Calculated properties

## 4H-SiC [P63mc, hexagonal], boron replacing carbon adjacent to phosphorus replacing carbon, 4H polytype, charge +1, spin 1/2, on the quasi-cubic site of C and the quasi-cubic site of C, about C1 symmetry, nucleus: Si with 3 C at 1.88 to 1.89 Å and 1 B at 1.94 Å, 1.94 Å from the atom with the most spin, mean of 2 alike
HSE06 hybrid DFT results
remark: the isotropic part lacks core polarization
isotropic HFCC of ²⁹Si: 18.3 MHz
anisotropic ²⁹Si hyperfine constant b (A∥ = a + 2b): 0.43 MHz